r2SCAN run on Sc6C2NS2 (C2/m) finished: Vzz at the C nucleus = 0.34 ×10²¹ V/m², EFG asymmetry parameter η at the C site = 0.25, Vzz at the N nucleus = 0.40 ×10²¹ V/m², EFG asymmetry parameter η at the N site = 0.30, abs(CQ) for N = 0.197 MHz, position of the highest-frequency peak in the nitrogen NQR spectrum = 0.162 MHz
r2SCAN+rVV10 run on Sr4BiAsN (Cmcm) finished: Vzz at the Bi nucleus = -2.41 ×10²¹ V/m², EFG asymmetry parameter η at the Bi site = 0.38, abs(CQ) for Bi = 24.6 MHz, position of the highest-frequency peak in the bismuth NQR spectrum = 4.05 MHz, Vzz at the As nucleus = -2.12 ×10²¹ V/m², EFG asymmetry parameter η at the As site = 0.24
r2SCAN run on Ca2PdAu (P2_1/m) finished: Vzz at the Pd nucleus = 3.92 ×10²¹ V/m², EFG asymmetry parameter η at the Pd site = 0.80, abs(CQ) for Pd = 62.5 MHz, position of the highest-frequency peak in the palladium NQR spectrum = 17.1 MHz
r2SCAN+U run on ScMoF6 (Fm-3m) finished: Vzz at the Sc nucleus = 0.00 ×10²¹ V/m², Vzz at the Mo nucleus = 0.009 ×10²¹ V/m², EFG asymmetry parameter η at the Mo site = 0.00, abs(CQ) for Mo = 0.0050 MHz, position of the highest-frequency peak in the molybdenum NQR spectrum = 0.0015 MHz, Vzz at the F nucleus = 9.82 ×10²¹ V/m²
r2SCAN run on Nb4SnC2Te (P-6m2) finished: Vzz at the Sn nucleus = -26.9 ×10²¹ V/m², EFG asymmetry parameter η at the Sn site = 0.00, Vzz at the C nucleus = 0.14 ×10²¹ V/m², EFG asymmetry parameter η at the C site = 0.00, Vzz at the Te nucleus = 9.14 ×10²¹ V/m², EFG asymmetry parameter η at the Te site = 0.00
r2SCAN run on V6MnFe (P4/mmm) finished: Vzz at the Mn nucleus = -0.17 ×10²¹ V/m², EFG asymmetry parameter η at the Mn site = 0.00, abs(CQ) for Mn = 1.33 MHz, position of the highest-frequency peak in the manganese NQR spectrum = 0.398 MHz, Vzz at the Fe nucleus = 0.24 ×10²¹ V/m², EFG asymmetry parameter η at the Fe site = 0.00
r2SCAN+rVV10 run on Ag3Te2Cl2 (C2/m) finished: Vzz at the Te nucleus = 52.5 ×10²¹ V/m², EFG asymmetry parameter η at the Te site = 0.48, Vzz at the Cl nucleus = 4.19 ×10²¹ V/m², EFG asymmetry parameter η at the Cl site = 0.35, abs(CQ) for Cl = 8.28 MHz, position of the highest-frequency peak in the chlorine NQR spectrum = 4.22 MHz
r2SCAN run on SrMgCuSn2 (I-4m2) finished: Vzz at the Sn nucleus = -11.2 ×10²¹ V/m², EFG asymmetry parameter η at the Sn site = 0.89